Simulation summary

1. Nb3Mo3AlSn (R3), (3-2-12) surface: r2SCAN meta-GGA specific surface energy 2.5 J/m2
2. AgSnTe2 (No. 123), (001) slab: r2SCAN+rVV10 (remark: perhaps lowered by a distortion) specific surface energy 0.5 J/m2
3. CrVO4-type O4PTl, (011) slab: r2SCAN+rVV10 specific surface energy 0.9 J/m2
4. MgHgSeS (P3m1), (01-13) surface: r2SCAN+rVV10 (remark: may be polar) specific surface energy 0.6 J/m2
5. CdCu2GeS3Te (No. 8), (010) slab: r2SCAN+rVV10 specific surface energy 0.6 J/m2
6. LaN3O3SrTa2 (No. 1), (1-11) slab: r2SCAN meta-GGA specific surface energy 1.5 J/m2
7. CO5Pr2 (No. 42), (100) slab: r2SCAN meta-GGA specific surface energy 1.0 J/m2
8. Cd2SiO4 (Pnma), (011) surface: r2SCAN meta-GGA specific surface energy 0.7 J/m2
9. F7Na2Nb (No. 15), (100) slab: r2SCAN meta-GGA specific surface energy 0.3 J/m2
10. GaNaTe4Zn2 (No. 121), (110) slab: r2SCAN+rVV10 specific surface energy 0.3 J/m2
11. PdPt8 (No. 139), (100) slab: r2SCAN meta-GGA specific surface energy 1.9 J/m2
12. CaHgP4Sn2 (No. 82), (112) slab: r2SCAN+rVV10 specific surface energy 0.7 J/m2